Calculated properties

| formula | space group | theory | states at the Fermi level [per eV per atom] |
|---|---|---|---|
| cubic CrRhZnGa | F-43m | DFT (r2SCAN) | 0.31 |